Computed values

Compound; Space group; System; Functional; Remark; Result
rhombohedral ZnInAsSe; R3m, no. 160; V(Se)⁰, in the selenium-rich limit; DFT (r2SCAN); -; formation enthalpy 3.22 eV
tetragonal CaYAlO₄; I4mm, no. 107; -; DD-r2SCANH with spin-orbit coupling; -; offset of the lowest direct gap above the band gap computed with DD-r²SCANH 0.60 eV
Ni3Cu4Zn; P4/mmm; (001) surface, no spin; DFT (r2SCAN); -; specific surface energy 2.01 J/m^2
rhombohedral Bi₈Te₃; R3̄m, no. 166; -; r2SCAN+D4; -; "elongation of the equilibrium crystal habit 1; flatness of the equilibrium crystal habit 2.23; area fraction of the dominant facet family in the Wulff shape 49 %; area-weighted mean surface energy from the Wulff construction 0.32 J/m^2; energy of formation of a 5 nm nanocrystal -0.016 eV atom⁻¹; sphericity of the Wulff shape 0.80"
trigonal CaLa₂Te₃; P3̄m1, no. 164; -; r2SCAN+rVV10; -; B_0 52 GPa
orthorhombic BiTaO₄; Pnna, no. 52; Agᵢ; the study of a defect (r2SCAN, against HSE06's band edges); -; "ΔE_f of the defect at midgap under optimal growth conditions for its formation 2.49 eV; energy to form the interstitial from its elemental reservoir at a mid-gap Fermi level 2.49 eV"
orthorhombic Na₂AuAs; Cmcm, no. 63; -; r2SCAN+rVV10; -; net magnetization 0.00 Bohr magnetons per atom
monoclinic Gd₁₂Ta₃VO₂₈; C2/m, no. 12; -; DFT (r2SCAN); the magnetic order is undecided; net magnetization 0.00 Bohr magnetons per atom